Computed values

a-InZnO (In:Zn = 1:2), Zn atom (neighbours O at 1.94, 1.98 and 1.99 Å; H at 1.67 Å; nearest metal Zn at 2.98 Å; 1.67 Å from the defect) at an O vacancy holding one H (charge -1; as H on metal; the missing O was bonded to 3 In and 1 Zn; nearest metals In at 2.2 Å, In at 2.2 Å, Zn at 2.3 Å, In at 2.3 Å and In at 3.1 Å) / r2SCAN (remark: such values missed their lab check; a learned potential made the glass; it may ionize in a larger cell; metals trap two of the electrons, and in HSE06 such forms are almost never as stable as charge +1) / QCC C_Q for Zn-67: 24.1 MHz / asymmetry ηQ of the quadrupole coupling tensor: 0.35
monoclinic ZrO2, barium-on-zirconium substitution, charge -1, spin 1/2, about C1 symmetry, nucleus: O with 3 Zr at 2.06 to 2.14 Å, 2.7 Å from the atom with the most spin / HSE06 (remark: this charge is never the stable one) / ¹⁷O A-tensor eigenvalue of smallest magnitude: -1.27 MHz / ¹⁷O principal hyperfine coupling constant (middle by magnitude): -1.40 MHz / principal component of A(¹⁷O) with the largest absolute value: -12.2 MHz / core correction A1c to the ¹⁷O Fermi-contact hyperfine coupling: 2.85 MHz
Si vacancy near the interface of HfO2/SiO2 on Si0.75Ge0.25(001) strained in-plane to Si, d = 7.3 Å from interface 4 on the Si0.75Ge0.25 side, lower Si0.75Ge0.25 (001) face contacting SiO2, 1×Ge + 3×Si coordination / HSE06 (remark: one site in one model) / spin-only total magnetic moment of the supercell, charge state -2: 0.00 Bohr magnetons / closest Si···Ge approach across the vacancy at charge state -2: 2.64 angstrom
zinc-blende InP, phosphorus self-interstitial, overall spin moment 0 μB when the defect charge is +3, 1 μB when it is +2 / DD-r2SCAN (remark: one charge is never the lowest (negative U); one vibration describes it poorly; from an extrapolated curve; such barriers missed their lab check, and real ones can be far lower) / classical electron capture barrier at charge +3 from the configuration coordinate diagram: 0.36 eV
amorphous SiO2 with 4.1 F per nm², etch step (*O)2SiF2 + HF(g) + H2O(g) → (*O)SiF3 + *OH + H2O(g) (HF breaking the Si-O back bond, with H2O as the proton's relay; once the site has reacted with 1 HF), at the Si that starts bonded to F at 1.56, F at 1.57, O at 1.60 and O at 1.60 Å, whose 1.60 Å bond breaks, 1.45 nm² cell / HSE06-D3(BJ)//r2SCAN+rVV10 with a ωB97M-V cluster correction (remark: r2SCAN+rVV10 missed its lab check on barriers; a barrierless path may exist; a higher saddle may lie on the way; one patch of a glass that a learned potential made; one site of one small amorphous model; the saddle covers only a later part of the step; the surface is metastable, as it has a lower form) / barrier height ΔE‡ above the adsorbed pre-reaction complex: 0.21 eV / saddle-point energy relative to the separated-reactant asymptote: -0.67 eV / overall activation barrier including desorption (largest uphill energy difference from any state to a later one): 0.50 eV
the aqueous oxidation of the Ge-Ge bond of Ge(SiH3)2(OH)-GeH3 (a cluster model of SiGe) by peracetic acid, 3 further explicit waters, etchant at 1 mol/L, one-step oxidation / LC-ωPBE-D3(BJ)/SMD//B3LYP-D4 (remark: this method missed its lab check) / GTS − G_reactants (separated reactants) for making 2 Ge-O bonds, breaking Ge-Ge and O-O and transferring H, at 25 °C: 144.9 kJ mol⁻¹
a-InGaO (In:Ga = 1:5), O atom (bonded to 3 Ga; 3.47 Å from the defect) at interstitial H (charge -1; as a hydroxyl; nearest metals Ga at 2.4 Å, Ga at 2.7 Å, In at 2.7 Å, Ga at 2.8 Å and In at 3.2 Å) / r2SCAN (remark: not checked against measurements; a learned potential made the glass; it may ionize in a larger cell; metals trap two of the electrons, and in HSE06 such forms are almost never as stable as charge +1; without the cell's charged background, about 0.2 eV higher per unit of positive charge; with the core hole its sign may differ) / O 1s binding energy shift without final-state effects, relative to the O average in the defect-free film: 0.26 eV / initial-state O 1s core-level binding energy shift relative to the same atom in the defect-free structure: 0.01 eV
diamond cubic Si (Fd-3m), Bi on Si's site next to Pt on Si's site, charge 0, spin 1/2, about Cs symmetry, nucleus: Pt with 3 Si at 2.31 to 2.33 Å and 1 Bi at 2.65 Å, part of the defect and with the most spin / r2SCAN on HSE06 geometries (remark: the ground state is unsure) / net spin within the atom's Voronoi cell: 0.234 electrons
reaction HfCp2N* → HfCp2* + N* on Hf/N-terminated HfN(100) / harmonic transition-state theory on RPBE//rev-vdW-DF2 (remark: the barrier may be far too high, as the path may not begin at the reactant's lowest pose) / log10 of the reverse reaction rate per site in s⁻¹ at unit coverages and 300 °C: 8.3
gaseous Mo(CO)5(thf), name: pentacarbonyl(tetrahydrofuran)molybdenum / binary-encounter-Bethe (BEB) theory on G0W0 levels//ωB97X-D3(BJ) (remark: not checked against measurements) / electron collisional ionisation rate coefficient in a Maxwellian plasma with kT_e = 2 eV: 1.6e-15 m³/s / electron collisional ionisation rate coefficient in a Maxwellian plasma with kT_e = 3 eV: 9e-15 m³/s / electron collisional ionisation rate coefficient in a Maxwellian plasma with kT_e = 5 eV: 4.7e-14 m³/s / electron collisional ionisation rate coefficient in a Maxwellian plasma with kT_e = 10 eV: 2.3e-13 m³/s
(10-10) face of AlN with one F adsorbed on each topmost Al site and one H on each topmost N site, etch step *AlF + *N + HF(g) + H2O(g) → *AlF-F + *N-H + H2O(g), where F is shared with Al (HF splitting its H-F bond over AlF and N, with H2O as the proton's relay), simulation box with 0.93 nm² in-plane area / HSE06-D3(BJ)//r2SCAN+rVV10 (remark: not checked against measurements) / total adsorption energy of the two co-adsorbed reactants (negative for exothermic adsorption): -1.12 eV / E_rxn (non-interacting products minus non-interacting reactants): 1.62 eV / E(separated products) − E(separated reactants) at the best site found: 0.22 eV / ΔE (separated reactants → adsorbed products): 1.00 eV
silicon-doped wurtzite Al0.75Sc0.25N (6.25% of the cation sites) with 2.08% compensating cation vacancies, biaxially strained (+1%) (0001) film, single Al32Sc12Si3N48 SQS, coherent polarization reversal through the layered hexagonal phase / r2SCAN+rVV10 / V‡ per cation site: 20.24 Å3 / c/a (TS): 1.369 / theoretical energy band gap (at the transition state): 2.22 eV
GaAs (gallium arsenide) (No. 216), Si substituting for Ga at the Ga core of an intrinsic (vacancy-type) Frank partial, 1/3⟨111⟩ partial dislocation, line along ⟨110⟩, fault in the (111) plane, core configuration of lowest energy found, periodic images of the defect 16.0 Å apart along the line / HSE06 on r2SCAN geometries (remark: the same calculation in r2SCAN missed its lab check in Si; includes the potential of a charged line, which depends on the cell) / segregation energy to the dislocation with EF at VBM + 0.1 eV, sign chosen so that positive means attraction: 0.56 eV / segregation energy to the dislocation with EF at VBM + 1.22 eV, sign chosen so that positive means attraction: 1.18 eV
missing O atom near the interface of a GeO2 film on Ge(001), 2.1 Å into the amorphous GeO2 from interface 1, total charge 0, reaction: Ge-Ge + H2O → Ge-OH + H-Ge / RPBE + transition-state theory with a kT/h prefactor (remark: one path at one site in one model; r2SCAN's zero-point terms may not suit the hybrids; not checked against measurements) / log10 kf (kf in s⁻¹, ZPE-corrected) at 125 °C: -5.2 / log10 kf (kf in s⁻¹, ZPE-corrected) at 400 °C: 2.4 / log10 kr (s⁻¹, ZPE-corrected, T = 125 °C): 3.9 / log10 kr (s⁻¹, ZPE-corrected, T = 400 °C): 7.8
second transition-state structure of Si-N bond rupture in aqueous Si(NH2)F2-NHSiH3 (Si₃N₄ cluster) by OH⁻ plus N(CH3)4⁺, 3 further explicit waters, etchant at 1 mol/L, its parts already together, associative path; at this point: H transfer / B3LYP-D4/C-PCM / d(Si–N) for the bond to the leaving group: 1.945 angstrom / imaginary frequency magnitude: 979 cm-1
amorphous InGaZnO_x (In/Ga/Zn molar ratio 1/1/2), O atom (neighbours Ga at 1.85 Å (which has 4 O), Zn at 1.99 Å (3 O), Zn at 2.07 Å (3 O), Zn at 2.10 Å (4 O); 2.45 Å from the defect) at an O vacancy (charge 0; the missing O was bonded to 1 Ga and 3 Zn; nearest metals Ga at 1.4 Å, Zn at 1.7 Å, Zn at 1.7 Å, Zn at 2.3 Å and Zn at 3.3 Å) / LAK with a full core hole on r2SCAN geometries (remark: such values missed their lab check; a learned potential made the glass) / O K-edge onset energy relative to that of the same atom in the defect-free cell: -0.22 eV / O K-edge absorption centroid shift relative to the same atom without the defect: -0.20 eV